DFT results

With GGA-PBEsol, we obtain for SrAg2GeS4 (I222) (remark: without LO-TO splitting) a maximum zone-center phonon frequency (no LO-TO splitting) of 384 cm⁻¹.

With r²SCAN, we obtain for tetragonal Ta3Nb4 (I4/mmm) (remark: without LO-TO splitting) a maximum zone-center phonon frequency (no LO-TO splitting) of 202 cm⁻¹.

With PET-OMat-S (machine-learned potential), we obtain for tetragonal AuGaTe2 (I-42d) (remark: without LO-TO splitting) a maximum zone-center phonon frequency (no LO-TO splitting) of 182 cm⁻¹.

Calculations on rhombohedral Rb2InBiI6 (R-3) (biaxially strained by -3.6% in the (11-20) plane, cell otherwise fixed) with r²SCAN (remark: without LO-TO splitting) yield a maximum zone-center phonon frequency (no LO-TO splitting) of 117 cm⁻¹.